TiTaNbRh (F-43m) by r²SCAN => mean atomic volume 16 Å^3/atom
Pt5NiCu6 (Immm), (001) surface, 17.1 Å film by PET-OMat-S (machine-learned potential) => surface energy σ 1.7 J/m²